First-principles data

- Ir4BeSi2 (Pnma): PBEsol frequency increase Δω of the highest Raman mode on a linear contraction of 1% 25.5 cm^-1